First-principles data

## polar orthorhombic (Pca21) Hf0.5Zr0.5O2 with Ce on 6.25% of the cation sites, (001) film at -3% biaxial strain, one quasi-random Hf15Zr15Ce2O64 cell, uniform polarization reversal with the polar and spacer layers swapping roles
DFT (PBEsol) results
remark: not checked against measurements
switching barrier: 45.8 meV per formula unit
energy of the reversed state relative to the start, with the dopants left in place: -0.6 meV per formula unit
spontaneous polarization (half the charge switched along c): 60.3 μC/cm²

## wurtzite-type GaN with erbium substituted on 16.7% of the cation sites, stress-free, one Ga<sub>40</sub>Er<sub>8</sub>N<sub>48</sub> SQS, most favourable unconstrained ferroelectric reversal path identified in a cell of 48 f.u.
r2SCAN meta-GGA results
remark: not checked against measurements
switching barrier: 90.3 meV per formula unit

## o-HfO<sub>2</sub> (Pca2₁, polar), (001) film, ε<sub>biax</sub> = -2%, homogeneous ferroelectric switching, layer-swapping path (polar to spacer, spacer to polar)
DFT (PBEsol) results
remark: not checked against measurements
switching barrier: 83.0 meV per formula unit
spontaneous polarization (half the charge switched along c): 60.4 μC/cm²

## polar orthorhombic (Pca21) Hf0.5Zr0.5O2 with Y on 6.25% of the cation sites, Ti on 3.12% of the cation sites and compensating vacancies on 1.56% of the O sites, stress-free, one quasi-random Zr15Hf14Y2TiO63 cell, uniform polarization reversal with the polar and spacer layers swapping roles
r2SCAN meta-GGA results
remark: not checked against measurements
switching barrier: 34.5 meV per formula unit
energy of the reversed state relative to the start, with the dopants left in place: 7.8 meV per formula unit
spontaneous polarization (half the charge switched along c): 46.5 μC/cm²

## polar orthorhombic (Pca21) Hf<sub>0.5</sub>Zr<sub>0.5</sub>O<sub>2</sub> with Al on 6.25% of the cation sites and compensating vacancies on 1.56% of the O sites, (001) film, +2% biaxial strain, Hf<sub>15</sub>Zr<sub>15</sub>Al<sub>2</sub>O<sub>63</sub> SQS cell, homogeneous polarization switching via Pbcm with O crossing the cation planes
DFT (PBEsol) results
remark: not checked against measurements
switching barrier: 163.7 meV per formula unit
energy of the reversed state relative to the start, with the dopants left in place: 8.6 meV per formula unit
spontaneous polarization (half the charge switched along c): 74.7 μC/cm²

## polar orthorhombic (Pca21) Hf<sub>0.5</sub>Zr<sub>0.5</sub>O<sub>2</sub> with Mg on 3.12% of the cation sites and compensating vacancies on 1.56% of the O sites, film orientation (111), biaxial strain +2%, one Zr<sub>16</sub>Hf<sub>15</sub>MgO<sub>63</sub> SQS, switching path: uniform, via tetragonal
HSE06 on r²SCAN+rVV10 geometries results
remark: not checked against measurements
switching barrier: 34.3 meV per formula unit

## polar orthorhombic (Pca21) HfO<sub>2</sub> with Co on 3.12% of the cation sites and compensating vacancies on 1.56% of the O sites, σ = 0, Hf<sub>31</sub>CoO<sub>63</sub> SQS (one configuration), homogeneous P reversal through P4_2/nmc
DFT-LDA results
remark: not checked against measurements
switching barrier: 60.8 meV per formula unit
energy of the reversed state relative to the start, with the dopants left in place: 9.6 meV per formula unit
spontaneous polarization (half the charge switched along c): 52.9 μC/cm²

## polar orthorhombic (Pca21) ZrO<sub>2</sub> with Yb on 6.25% of the cation sites and compensating vacancies on 1.56% of the O sites, stress-free, one Zr<sub>30</sub>Yb<sub>2</sub>O<sub>63</sub> SQS, most favourable unconstrained ferroelectric reversal path identified in a cell of 32 f.u.
HSE06 on r²SCAN+rVV10 geometries results
remark: not checked against measurements
switching barrier: 27.2 meV per formula unit

## polar orthorhombic (Pca21) ZrO<sub>2</sub> with Ba on 3.12% of the cation sites and compensating vacancies on 1.56% of the O sites, (001) film, +3% biaxial strain, Zr<sub>31</sub>BaO<sub>63</sub> SQS cell, homogeneous polarization switching via Pbcm with O crossing the cation planes
DFT-LDA results
remark: not checked against measurements
switching barrier: 125.4 meV per formula unit
energy of the reversed state relative to the start, with the dopants left in place: -0.1 meV per formula unit
spontaneous polarization (half the charge switched along c): 67.3 μC/cm²

## wurtzite-type Al<sub>0.83</sub>Sc<sub>0.17</sub>N with gadolinium substituted on 12.5% of the cation sites, zero stress, single Al<sub>34</sub>Sc<sub>8</sub>Gd<sub>6</sub>N<sub>48</sub> SQS, homogeneous polarization switching via the nonpolar h-BN-like phase
r2SCAN meta-GGA results
remark: not checked against measurements
switching barrier: 173.1 meV per formula unit
energy of the reversed state relative to the start, with the dopants left in place: -0.7 meV per formula unit

## polar orthorhombic (Pca21) ZrO<sub>2</sub> with Sr on 3.12% of the cation sites and compensating vacancies on 1.56% of the O sites, film orientation (001), biaxial strain 0%, one Zr<sub>31</sub>SrO<sub>63</sub> SQS, switching path: uniform, via tetragonal
r²SCAN+rVV10 results
remark: not checked against measurements
switching barrier: 38.9 meV per formula unit
energy of the reversed state relative to the start, with the dopants left in place: 25.7 meV per formula unit
spontaneous polarization (half the charge switched along c): 48.1 μC/cm²

## polar orthorhombic (Pca21) ZrO2 with Sc on 6.25% of the cation sites and compensating vacancies on 1.56% of the O sites, stress-free, one quasi-random Zr30Sc2O63 cell, lowest unconstrained path found for polarization reversal in 32 formula units
r2SCAN meta-GGA results
remark: not checked against measurements; its saddle is one of uniform reversal
switching barrier: 28.6 meV per formula unit

## polar orthorhombic (Pca21) ZrO<sub>2</sub> with Ge on 6.25% of the cation sites, film orientation (111), biaxial strain +1%, one Zr<sub>30</sub>Ge<sub>2</sub>O<sub>64</sub> SQS, switching path: uniform, via tetragonal
HSE06 on r²SCAN+rVV10 geometries results
remark: not checked against measurements
switching barrier: 17.5 meV per formula unit

## wurtzite Al0.75Sc0.25N with Gd on 16.7% of the cation sites, stress-free, one quasi-random Al28Sc12Gd8N48 cell, uniform polarization reversal through the layered hexagonal structure
r²SCAN+rVV10 results
remark: not checked against measurements
switching barrier: 142.2 meV per formula unit
energy of the reversed state relative to the start, with the dopants left in place: -2.9 meV per formula unit

## Lu,Nb-codoped polar orthorhombic ZrO<sub>2</sub> (Pca2₁) with 12.5% Lu and 12.5% Nb on the cation sites, all stresses relaxed to zero, one SQS model Zr<sub>24</sub>Lu<sub>4</sub>Nb<sub>4</sub>O<sub>64</sub>, homogeneous (not domain-wall) switching with polar and spacer layers swapped
r²SCAN+rVV10 results
remark: not checked against measurements; another path to the same state is lower
switching barrier: 84.9 meV per formula unit

## In,Nb-codoped polar orthorhombic Hf<sub>0.5</sub>Zr<sub>0.5</sub>O<sub>2</sub> (Pca2₁) with 12.5% In and 12.5% Nb on the cation sites, σ = 0, Hf<sub>12</sub>Zr<sub>12</sub>In<sub>4</sub>Nb<sub>4</sub>O<sub>64</sub> SQS (one configuration), homogeneous P reversal through P4_2/nmc
r²SCAN+rVV10 results
remark: not checked against measurements
switching barrier: 49.9 meV per formula unit
energy of the reversed state relative to the start, with the dopants left in place: -1.2 meV per formula unit
spontaneous polarization (half the charge switched along c): 53.4 μC/cm²

## polar orthorhombic (Pca21) ZrO<sub>2</sub> with Y on 6.25% of the cation sites and compensating vacancies on 1.56% of the O sites, (111) film, +2% biaxial strain, one Zr<sub>30</sub>Y<sub>2</sub>O<sub>63</sub> SQS, lowest-barrier unconstrained switching path found, 32 f.u.
DFT (PBEsol) results
remark: not checked against measurements
switching barrier: 10.7 meV per formula unit

## o-ZrO<sub>2</sub> (Pca2₁, polar), (111) film, +3% biaxial strain, homogeneous switching via Pbcm with O crossing the cation planes
DFT (PBEsol) results
remark: not checked against measurements
switching barrier: 164.8 meV per formula unit
spontaneous polarization (half the charge switched along c): 74.3 μC/cm²

## polar orthorhombic (Pca21) HfO<sub>2</sub> with Ti on 6.25% of the cation sites, (001) film, -3% biaxial strain, Hf<sub>30</sub>Ti<sub>2</sub>O<sub>64</sub> SQS cell, homogeneous polarization switching via Pbcm with O crossing the cation planes
r²SCAN+rVV10 results
remark: not checked against measurements
switching barrier: 108.6 meV per formula unit
energy of the reversed state relative to the start, with the dopants left in place: 0.1 meV per formula unit
spontaneous polarization (half the charge switched along c): 65.3 μC/cm²

## wurtzite-type Al<sub>0.75</sub>Sc<sub>0.25</sub>N with yttrium substituted on 16.7% of the cation sites, stress-free, one Al<sub>28</sub>Sc<sub>12</sub>Y<sub>8</sub>N<sub>48</sub> SQS, most favourable unconstrained ferroelectric reversal path identified in a cell of 48 f.u.
DFT-LDA results
remark: not checked against measurements
switching barrier: 42.7 meV per formula unit

## wz-AlN with Sc on 50% of all cation sites, added plane by plane to adjacent (0001) layers, unstressed, Al<sub>24</sub>Sc<sub>24</sub>N<sub>48</sub> simulation cell, polarization switching of 48 f.u. along the lowest unconstrained path identified
DFT-LDA results
remark: not checked against measurements; the path passes a structure below both polar states; its saddle is one of uniform reversal
switching barrier: 15.6 meV per formula unit

## calcium- and zirconium-codoped wurtzite Al<sub>0.75</sub>Sc<sub>0.25</sub>N, with 4.17% and 4.17% of cation sites occupied, respectively, stress-free, one Al<sub>32</sub>Sc<sub>12</sub>Zr<sub>2</sub>Ca<sub>2</sub>N<sub>48</sub> SQS, most favourable unconstrained ferroelectric reversal path identified in a cell of 48 f.u.
DFT-LDA results
remark: not checked against measurements
switching barrier: 57.4 meV per formula unit

## charge-compensated Gd/Si co-doped polar orthorhombic Hf<sub>0.5</sub>Zr<sub>0.5</sub>O<sub>2</sub> (Pca2_1) with Gd on 12.5% and Si on 6.25% of cation sites and vacancies on 3.12% of O sites, stress-free, single Hf<sub>13</sub>Zr<sub>13</sub>Gd<sub>4</sub>Si<sub>2</sub>O<sub>62</sub> special quasirandom structure, collective polarization reversal through the Pbcm intermediate with oxygen crossing the cation planes
DFT-LDA results
remark: not checked against measurements; a more distorted form of the stress-free polar phase is lower
switching barrier: 169.8 meV per formula unit
energy of the reversed state relative to the start, with the dopants left in place: 37.9 meV per formula unit
spontaneous polarization (half the charge switched along c): 71.9 μC/cm²

## wurtzite-type GaN containing 8.33 at.% substitutional arsenic on an anion basis, unstressed, Ga<sub>48</sub>N<sub>44</sub>As<sub>4</sub> simulation cell, polarization switching of 48 f.u. along the lowest unconstrained path identified
DFT-LDA results
remark: not checked against measurements
switching barrier: 120.3 meV per formula unit

## polar orthorhombic (Pca21) Hf0.5Zr0.5O2 with Y on 6.25% of the cation sites and F on 3.12% of the anion sites, stress-free, one quasi-random Hf15Zr15Y2O62F2 cell, uniform polarization reversal through the tetragonal structure
HSE06 on r²SCAN+rVV10 geometries results
remark: not checked against measurements
switching barrier: 58.2 meV per formula unit

## wurtzite-type AlN with indium substituted on 33.3% of the cation sites, (0001) film, 0% biaxial strain, one Al<sub>32</sub>In<sub>16</sub>N<sub>48</sub> SQS, lowest-barrier unconstrained switching path found, 48 f.u.
DFT-LDA results
remark: not checked against measurements
switching barrier: 99.2 meV per formula unit

## polar orthorhombic (Pca21) Hf0.5Zr0.5O2 with Y on 6.25% of the cation sites, Gd on 6.25% of the cation sites and compensating vacancies on 3.12% of the O sites, stress-free, one quasi-random Hf14Zr14Y2Gd2O62 cell, lowest unconstrained path found for polarization reversal in 32 formula units
r2SCAN meta-GGA results
remark: not checked against measurements
switching barrier: 66.5 meV per formula unit

## polar orthorhombic (Pca21) Hf<sub>0.5</sub>Zr<sub>0.5</sub>O<sub>2</sub> with Sc on 6.25% of the cation sites and compensating vacancies on 1.56% of the O sites, (111) film, 0% biaxial strain, Hf<sub>15</sub>Zr<sub>15</sub>Sc<sub>2</sub>O<sub>63</sub> SQS cell, homogeneous polarization switching with polar and spacer layers interchanged
r2SCAN meta-GGA results
remark: not checked against measurements
switching barrier: 52.6 meV per formula unit
energy of the reversed state relative to the start, with the dopants left in place: 12.4 meV per formula unit
spontaneous polarization (half the charge switched along c): 48.4 μC/cm²

## wurtzite-type GaN with scandium substituted on 45.8% of the cation sites, stress-free, one Ga<sub>26</sub>Sc<sub>22</sub>N<sub>48</sub> SQS, most favourable unconstrained ferroelectric reversal path identified in a cell of 48 f.u.
r²SCAN+rVV10 results
remark: not checked against measurements
switching barrier: 68.8 meV per formula unit

## polar orthorhombic (Pca21) ZrO<sub>2</sub> with Ti on 9.38% of the cation sites, stress-free, one Zr<sub>29</sub>Ti<sub>3</sub>O<sub>64</sub> SQS, most favourable unconstrained ferroelectric reversal path identified in a cell of 32 f.u.
r²SCAN+rVV10 results
remark: not checked against measurements
switching barrier: 18.5 meV per formula unit

## polar orthorhombic (Pca21) HfO<sub>2</sub> with Sr on 3.12% of the cation sites and compensating vacancies on 1.56% of the O sites, (001) film, -2% biaxial strain, Hf<sub>31</sub>SrO<sub>63</sub> SQS cell, homogeneous polarization switching via Pbcm with O crossing the cation planes
DFT-LDA results
remark: not checked against measurements
switching barrier: 140.1 meV per formula unit
energy of the reversed state relative to the start, with the dopants left in place: -0.2 meV per formula unit
spontaneous polarization (half the charge switched along c): 65.0 μC/cm²

## polar orthorhombic (Pca21) HfO<sub>2</sub> with Bi on 12.5% of the cation sites and compensating vacancies on 3.12% of the O sites, stress-free, one Hf<sub>28</sub>Bi<sub>4</sub>O<sub>62</sub> SQS, most favourable unconstrained ferroelectric reversal path identified in a cell of 32 f.u.
r2SCAN meta-GGA results
remark: not checked against measurements
switching barrier: 32.3 meV per formula unit